We ran r²SCAN+D3(BJ) on AlGaSe4 (#1) and found that its V/N is 26 A^3/atom.